{"formula": "HfSi2N4", "sg": "Pm, monoclinic", "xc": "DFT (LDA)", "smallest first-neighbour distance of silicon [Å]": 1.700, "longest center-to-vertex distance in the Si coordination polyhedron [Å]": 1.833}